DFT results

Crystal	Symmetry	Case	Theory	Remark	Result
Ni atom at the Cu/Ta2N coincidence interface with Cu(111) parallel to Ta-terminated trigonal Ta2N(0001)	-	substituting for Cu 1.0 Å from the interface plane, one solute atom per 0.72 nm², matched at 13:9 surface cells, rotated by 13.9°, Ta2N strained by -1.2% and -1.2%	r²SCAN	not checked against measurements; an idealized interface, with no sites tried inside the Ta2N	segregation energy relative to a substitutional site in bulk Cu (negative = favorable segregation) -0.23 eV
HfB2	P6/mmm	Fe migration by the interstitial mechanism	r²SCAN	a structure wasn't relaxed in its final electronic state	q_Bader(Fe) at the transition state -0.35 e; μ(Fe) at the transition state 0 μB; relaxation volume at the saddle point 17.5 Å3; d_min(Fe-B) at the TS 1.95 Å; d_min(Fe-Hf) at the TS 1.98 Å
layered hexagonal phase of GaN containing strontium at 4.17% and titanium at 4.17% of the cation sites, constrained to stay flat	-	stress-free, one quasi-random Ga44Sr2Ti2N48 cell	HSE06 on r²SCAN+rVV10 geometries	this method missed its lab check	calculated band gap (counting any defect levels) 2.6 eV
activated complex in the gas-phase protolytic reaction between HfCl3F and HF that yields HfCl2F2 and HCl	-	singlet path	ωB97X-D3(BJ)	-	breaking Hf–Cl bond length 2.62 Å; Hf–Cl Mayer BO (bond being broken) 0.55; breaking H–F bond length 1.20 Å; H–F Mayer BO (bond being broken) 0.38; d(Hf–F) of the forming bond 2.10 Å; Mayer's bond order for the nascent hafnium-fluorine bond 0.56
slab model of the tetragonal ZrO2 (101) surface (P42/nmc, free-standing, 6 cation layers)	-	indexed on a 3.6 × 3.6 × 5.2 Å cell, bare, doped with 1 Ca for Zr and 1 O vacancy per 45 Å² cell, dopants in the outermost cation layer	LDA on r²SCAN+rVV10 geometries	not checked against measurements	ΔE_sol per Ca, B1 CaO → m-ZrO2 -1.236 eV per Ca; vacuum-level offset of the doped film minus that of the undoped film (dopant-side face relative to the opposite face) -0.53 eV
TiC	Fm-3m	dissolved Fe, rich limits set by the pure elements or spontaneous vacancies, ignoring other compounds	PBEsol on r²SCAN geometries	the same calculation in r2SCAN missed its lab check; this route is in doubt	activation energy for Ti-vacancy-mediated diffusion at equilibrium under Ti-rich conditions, referenced to the most stable site 10.24 eV; Q (V_C mechanism, equilibrium, Ti-rich, from the most stable site) 3.28 eV; Q (V_Ti mechanism, equilibrium, C-rich, from the most stable site) 9.57 eV; activation energy for C-vacancy-mediated diffusion at equilibrium under C-rich conditions, referenced to the most stable site 5.28 eV
hydroxylated cubic bixbyite In2O3(111) (3.4 bridging OH/nm²)	-	N atom (in C8H25HfN4; bonded to 2 C and Hf; one of 2 alike) of reacted Hf(NMe2)4 (turned into C8H25HfN4 (with H from the slab, on In and O)), coverage 0.56 per nm²	HSE06 ΔSCF on r²SCAN+rVV10 geometries	not checked against measurements; other products may be lower	N 1s CLS vs. the N site with one Hf and 2 C as bonded neighbours in gas-phase TDMAHf -1.31 eV
bare Co(0001) surface	-	band of the Mo-Cl stretch of Cl bonded to two Co and Mo (one mode per cell) at the reacting site after the step MoCl5 → MoCl4* + Cl*, 0.8 nm² cell	GGA-PBEsol	the product may have lower forms	mean bond length ⟨r⟩ of the stretching bonds 2.389 Å
Al,Gd-codoped polar orthorhombic (Pca2_1) Hf0.5Zr0.5O2 with Al on 6.25% and Gd on 6.25% of the cation sites and compensating vacancies on 3.12% of the O sites	-	stress-free, one quasi-random Hf14Zr14Al2Gd2O62 cell, uniform polarization reversal with oxygen crossing the cation planes, through Pbcm	HSE06 on r²SCAN+rVV10 geometries	4f levels left out	calculated band gap (at the transition state) 4.7 eV
aluminum nitride	-	complex formed by a Ge substitutional on Al and a H interstitial defect, charge 0, Cs symmetry, local vibrational mode: the 2nd highest of 3	r²SCAN	-	Δω_harm (H→D at the defect) -449.9 cm⁻¹; ν(H)/ν(D) (harmonic, H → D at the defect) 1.386
amorphous InGaZnO_x (In/Ga/Zn molar ratio 2/3/1)	-	O atom (bonded to 2 In and 2 Zn; 2.98 Å from the defect) at interstitial H (charge +1; as a hydroxyl; nearest metals Ga at 2.6 Å, In at 2.7 Å, In at 2.7 Å, Zn at 3.2 Å and Ga at 3.2 Å)	r²SCAN	such values missed their lab check; a learned potential made the glass; includes a lasting rearrangement of the glass	¹⁷O quadrupole coupling constant (C_Q) -1.78 MHz; asymmetry parameter of the nuclear quadrupole interaction 0.49
a-In-Ga-O (cation ratio In:Ga = 3:1)	-	In atom (bonded to 6 O; 3.96 Å from the defect) at an O vacancy holding two H (charge +2; as one H on metal and a hydroxyl; the missing O was bonded to 3 In and 1 Ga; nearest metals In at 2.1 Å, Ga at 2.2 Å, In at 2.2 Å, In at 2.5 Å and In at 3.4 Å)	r²SCAN	not checked against measurements; a learned potential made the glass; without the cell's charged background, about 0.2 eV higher per unit of positive charge; with the core hole its sign may differ	In 1s binding energy shift without final-state effects, relative to the In average in the defect-free film -0.02 eV; initial-state In 1s core-level shift (CLS) from the same atom's binding energy in the pristine structure 0.14 eV
otherwise bare Si0.5Ge0.5(001)-2×1 surface, biaxially strained by −2.0% to match the in-plane lattice of Si	-	reaction SiH2Cl* → SiH2* + Cl* (decomposition of an adsorbed fragment; the group's Cl moves to a surface Si atom that is three or more bonds from its site, and its Si atom bonds to a surface Si atom that is two bonds from its site) at the two atoms of one dimer (Si-SiH2Cl and Si-Cl), 2.36 nm² cell	r²SCAN+rVV10	not checked against measurements; a state with two lone dangling bonds may have a lower, spin-polarized form; one random arrangement of the alloy; the reference surface relaxed to a lower form	reaction energy, E(products) − E(reactants) -0.59 eV
zinc oxide	P63mc	interstitial Cu at the threading screw (c-type) dislocation, Burgers vector [0001], line along [0001], lowest core structure found, one defect per 10.4 Å of line	r²SCAN	-	nearest-neighbor distance of Cu in bulk, q = +1 1.80 Å; Löwdin partial charge of Cu in the bulk for the +1 charge state 0.62 e
Al3InAs4	P-43m	Sn substitutional on Al, an ordered alloy, in the growth that favours it most, with chemical potentials relative to the elements of 0 eV for Sn and -1.1 eV for Al	r²SCAN with HSE06 band edges	not checked against measurements	energy of formation for net charge +1 with the electron chemical potential at the VBM -0.83 eV; energy of formation for net charge -1 with the electron chemical potential at the VBM 3.17 eV; defect formation energy at mid-gap 0.24 eV
α-phase Ga2O3 (space group R-3c) with 3.12% of the Ga atoms replaced by W (1.3×10²¹ cm⁻³)	-	periodic array of neutral dopants, at the undoped r2SCAN lattice, site symmetry 3, no spin-orbit coupling	r²SCAN	not checked against measurements	calculated centroid of the majority-spin W d-derived in-gap level, measured from the valence band maximum 3.54 eV; calculated low-energy edge of the majority-spin tungsten d level in the forbidden gap, referenced to the valence band top 3.49 eV; calculated maximum energy of the majority-spin W d-derived gap states above the VBM 3.64 eV; electron filling of the spin-majority W d-derived gap level 98 %; percentage of the majority-spin W d level in the gap residing on W 78 %